Q: What does PBEsol on r²SCAN geometries give for Ag dissolved in orthorhombic molybdenum mononitride (MoN) [Pnma, no. 62] (rich conditions defined by equilibrium with the elemental solids or by vacancy formation energies falling to zero, other intermetallic or compound phases disregarded) (remark: the same calculation in r2SCAN missed its lab check; the perfect host can distort, which makes this less sure; this route is in doubt)?
A: The Q (V_Mo mechanism, equilibrium, Mo-rich, from the most stable site) is 3.82 eV and the equilibrium activation energy Q for diffusion via Mo vacancies in the N-rich limit, measured from its lowest-energy site is 2.75 eV.